Simulation summary

With r²SCAN+rVV10, we obtain for Ca6Mg2Cd [P42/mnm] an elongation of the Wulff shape of 1.07, a flatness of the equilibrium crystal habit of 1, a surface area fraction of the dominant form on the equilibrium crystal shape of 32 %, a surface energy weighted by Wulff facet area fractions of 0.661 J/m^2, a nanoparticle formation energy (size 5 nm) of 0.061 eV/atom and an equilibrium crystal shape (ECS) sphericity Ψ of 0.95.